First-principles data

r2SCAN+U run on Sr4MgV3O12 in I4/mmm finished: hull distance = 80 meV per atom, mass density = 5.17 g/cm³
DFT-r2SCAN run on ZnAl5S8 in F-43m finished: R(450 nm) = 17 %, R(550 nm) = 13 %, R(633 nm) = 9 %, R(650 nm) = 8 %